In₅Se₈ (F4̄3m), no spin by r²SCAN+rVV10 -> calculated density 5.77 g/cm3, cohesive energy Ec 3.27 eV/atom, total DOS at the Fermi energy 0.87 per eV per atom
scheelite-type SrMoO4 (I41/a), (001) surface by HSE06, as a correction to r²SCAN+rVV10 -> HSE06 ionization potential 8.24 eV, electron affinity χ calculated with HSE06 3.09 eV
YScO₃ (Ibca), cobalt interstitial by r²SCAN, against HSE06's band edges -> depth of the donor charge transition level from the CBM 1.56 eV, acceptor ionization energy 4.82 eV, deepest defect level measured from the nearest band edge 2.43 eV
(101̄3) Cu₂AgSn surface (P6₃/mmc) by DFT-r2SCAN -> specific surface energy 1.01 J m⁻²
Zn5TeSe4 (R3m) by r²SCAN+rVV10 -> computed E_gap 0.98 eV
BeGeP2 (I-42d) by DFT-HSE06 -> computed lowest direct bandgap 1.93 eV, bandgap calculated with spin–orbit coupling (SOC) 1.59 eV
CdIn2GeN4 (Pmn21) by DFT-r2SCAN -> V/N 14.4 Å³ per atom
TbFe₂GeN (Cmcm) by DFT-r2SCAN -> calculated density 8.38 g/cm3, decomposition energy ΔEd (compound minus competing phases) 68 meV per atom, total DOS at the Fermi energy 0.08 per eV per atom